An O atom (neighbours Zn at 1.99 Å (which has 4 O), Zn at 2.00 Å (4 O), In at 2.33 Å (6 O), In at 2.42 Å (6 O), In at 2.58 Å (6 O); 2.69 Å from the defect) at an O vacancy holding one H (charge -1; as H on metal; the missing O was bonded to 1 In and 3 Zn; nearest metals Zn at 2.0 Å, Zn at 2.2 Å, In at 2.2 Å, Zn at 2.4 Å and Zn at 3.2 Å) in amorphous In-Ga-Zn-O (In:Ga:Zn = 2:1:3) was studied in HSE06 on r²SCAN geometries (remark: such values missed their lab check; a learned potential made the glass; it may ionize in a larger cell; metals trap two of the electrons, and in HSE06 such forms are almost never as stable as charge +1; the sign means little, as η is near 1), where its quadrupole coupling C_Q of ¹⁷O equals 1.97 MHz and its field-gradient asymmetry η equals 0.97. An O atom (bonded to 2 In and 1 Ga; 3.78 Å from the defect) at interstitial H (charge -1; as a hydroxyl; nearest metals In at 2.6 Å, In at 2.6 Å, Ga at 2.8 Å, Ga at 2.9 Å and In at 2.9 Å) in amorphous In-Ga-O with In:Ga = 2:1 was studied in LAK on r²SCAN geometries (remark: such values missed their lab check; a learned potential made the glass; it may ionize in a larger cell; metals trap two of the electrons, and in HSE06 such forms are almost never as stable as charge +1; includes a lasting rearrangement of the glass), where its quadrupole coupling C_Q of ¹⁷O equals 4.83 MHz. Within LAK on r²SCAN geometries, an O atom (bonded to 1 In and 2 Ga; 2.34 Å from the defect) at an O vacancy holding two H (charge +2; as one H on metal and a hydroxyl; the missing O was bonded to 1 In and 2 Ga; nearest metals Ga at 1.8 Å, Ga at 1.9 Å, In at 2.3 Å, Ga at 3.1 Å and Ga at 3.3 Å) in amorphous In-Ga-O with In:Ga = 1:5 (remark: such values missed their lab check; a learned potential made the glass) is found to have a quadrupole coupling C_Q of ¹⁷O of 5.25 MHz. Within r2SCAN meta-GGA, an O atom (bonded to 1 In, 1 Ga and 1 Zn; 3.88 Å from the defect) at an O vacancy holding one H (charge +1; as H on metal; the missing O was bonded to 2 In and 2 Zn; nearest metals Zn at 1.7 Å, In at 2.0 Å, In at 2.6 Å, Zn at 2.8 Å and Zn at 3.0 Å) in amorphous In-Ga-Zn-O (In:Ga:Zn = 5:1:6) (remark: such values missed their lab check; a learned potential made the glass) is found to have a quadrupole coupling C_Q of ¹⁷O of 5.00 MHz and a field-gradient asymmetry η of 0.42. An O atom (bonded to 3 Ga; 2.37 Å from the defect) at an O vacancy holding two H (charge 0; as two H on metals; the missing O was bonded to 2 Ga and 1 Zn; nearest metals Ga at 1.8 Å, Ga at 2.4 Å, Zn at 2.6 Å, Ga at 3.0 Å and Ga at 3.6 Å) in amorphous In-Ga-Zn-O (In:Ga:Zn = 1:4:1) was studied in r2SCAN meta-GGA (remark: such values missed their lab check; a learned potential made the glass; includes a lasting rearrangement of the glass), where its quadrupole coupling C_Q of ¹⁷O equals 6.59 MHz and its field-gradient asymmetry η equals 0.17. Within HSE06 on r²SCAN geometries, an O atom (bonded to 3 Ga; 3.53 Å from the defect) at interstitial H (charge +1; as a hydroxyl; nearest metals Ga at 2.4 Å, Ga at 2.5 Å, Ga at 2.7 Å, Ga at 3.1 Å and Ga at 3.4 Å) in amorphous Ga-Zn-O with Ga:Zn = 5:1 (remark: such values missed their lab check; a learned potential made the glass; includes a lasting rearrangement of the glass) is found to have a quadrupole coupling C_Q of ¹⁷O of 6.81 MHz. An O atom (bonded to 3 In; to 4 In without the defect; 3.67 Å from the defect) at interstitial H (charge -1; as a hydroxyl; nearest metals In at 2.5 Å, In at 2.5 Å, In at 2.6 Å, In at 2.9 Å and In at 2.9 Å) in amorphous In-Zn-O with In:Zn = 5:1 was studied in r2SCAN meta-GGA (remark: such values missed their lab check; a learned potential made the glass; the structure isn't a minimum in HSE06; it may ionize in a larger cell; metals trap two of the electrons, and in HSE06 such forms are almost never as stable as charge +1; includes a lasting rearrangement of the glass), where its quadrupole coupling C_Q of ¹⁷O equals 3.51 MHz and its field-gradient asymmetry η equals 0.18. Within LAK on r²SCAN geometries, an O atom (bonded to 1 In and 2 Ga at 1.86 to 2.11 Å) in amorphous In-Ga-O with In:Ga = 1:2 (defect-free quenched configuration #6) (remark: such values missed their lab check; a learned potential made the glass) is found to have a quadrupole coupling C_Q of ¹⁷O of 5.14 MHz. An O atom (bonded to 1 Ga and 3 Zn; 2.89 Å from the defect) at an O vacancy (charge +2; the missing O was bonded to 1 In, 1 Ga and 1 Zn; nearest metals Zn at 1.9 Å, In at 2.2 Å, Zn at 2.5 Å, Ga at 3.1 Å and Zn at 3.4 Å) in amorphous InGaZnO4 cooled from the melt at 270 K/ps was studied in LAK on r²SCAN geometries (remark: such values missed their lab check; a learned potential made the glass; includes a lasting rearrangement of the glass), where its quadrupole coupling C_Q of ¹⁷O equals 1.78 MHz. An O atom (bonded to 1 Ga and 3 Zn; 2.95 Å from the defect) at an O vacancy holding one H (charge +1; as H on metal; the missing O was bonded to 2 Ga and 1 Zn; nearest metals Zn at 1.9 Å, Ga at 2.0 Å, Ga at 3.1 Å, Zn at 3.3 Å and Zn at 3.5 Å) in amorphous Ga-Zn-O with Ga:Zn = 1:1 was studied in HSE06 on r²SCAN geometries (remark: such values missed their lab check; a learned potential made the glass), where its quadrupole coupling C_Q of ¹⁷O equals -2.44 MHz. An O atom (bonded to 2 In and 1 Ga at 1.82 to 2.10 Å) in amorphous In-Ga-O with In:Ga = 1:1 (defect-free quenched configuration #6) was studied in LAK on r²SCAN geometries (remark: such values missed their lab check; a learned potential made the glass), where its quadrupole coupling C_Q of ¹⁷O equals 4.50 MHz. An O atom (bonded to 4 Zn; 3.95 Å from the defect) at an O vacancy (charge +2; the missing O was bonded to 2 In and 2 Zn; nearest metals Zn at 2.3 Å, Zn at 2.4 Å, In at 2.4 Å, In at 2.7 Å and Zn at 2.9 Å) in amorphous In-Zn-O with In:Zn = 1:5 was studied in r2SCAN meta-GGA (remark: such values missed their lab check; a learned potential made the glass), where its quadrupole coupling C_Q of ¹⁷O equals -1.93 MHz and its field-gradient asymmetry η equals 0.65. An O atom (bonded to 1 Ga and 2 Zn at 1.81 to 1.97 Å) in amorphous Ga-Zn-O with Ga:Zn = 1:2 (defect-free quenched configuration #4) was studied in r²SCAN with semicore states (remark: such values missed their lab check; a learned potential made the glass), where its quadrupole coupling C_Q of ¹⁷O equals 5.13 MHz. Within HSE06 on r²SCAN geometries, an O atom (bonded to 2 In and 1 Ga; 3.35 Å from the defect) at an O vacancy (charge +2; the missing O was bonded to 1 In, 2 Ga and 1 Zn; nearest metals In at 2.3 Å, Zn at 2.4 Å, Ga at 2.6 Å, Ga at 2.7 Å and Ga at 3.1 Å) in amorphous In-Ga-Zn oxide (In:Ga:Zn = 3:2:1) (remark: such values missed their lab check; a learned potential made the glass) is found to have a quadrupole coupling C_Q of ¹⁷O of -3.47 MHz. An O atom (of a hydroxyl; neighbours Ga at 1.87 Å (which has 4 O), Ga at 1.96 Å (3 O); H at 0.969 Å; 0.97 Å from the defect) at an O vacancy holding two H (charge +2; as one H on metal and a hydroxyl; the missing O was bonded to 2 Ga and 1 Zn; nearest metals Ga at 1.8 Å, Ga at 1.9 Å, Zn at 3.2 Å, Ga at 3.4 Å and Ga at 3.5 Å) in amorphous Ga-Zn-O with Ga:Zn = 2:1 was studied in r2SCAN meta-GGA (remark: such values missed their lab check; a learned potential made the glass; the sign means little, as η is near 1), where its quadrupole coupling C_Q of ¹⁷O equals 7.81 MHz and its field-gradient asymmetry η equals 0.81. Within LAK on r²SCAN geometries, an O atom (bonded to 2 In and 2 Zn; 3.65 Å from the defect) at an O vacancy with one H 3.4 Å away (charge -1; as H on metal; the missing O was bonded to 4 Zn; the metals nearest to the vacant site are In at 1.8 Å, Zn at 1.9 Å, Zn at 1.9 Å, Zn at 2.7 Å and Zn at 3.1 Å) in amorphous In-Zn-O with In:Zn = 1:3 (remark: such values missed their lab check; a learned potential made the glass; it may ionize in a larger cell; metals trap two of the electrons, and in HSE06 such forms are almost never as stable as charge +1; the sign means little, as η is near 1) is found to have a quadrupole coupling C_Q of ¹⁷O of 1.53 MHz.